Computed values

## V₃O₅(OH) [Cm]
HSE06 results
largest atomic moment: 1.56 μB
magnetisation: 0.51 T
lead of parallel spins over the best other order: 7 meV per magnetic atom

## CeNi5 [P6/mmm]
PBE results
largest atomic moment: 0.29 μB
magnetisation: 0.12 T
size of the spin polarisation at Fermi level: 45 %
lead of parallel spins over the best other order: 4 meV per magnetic atom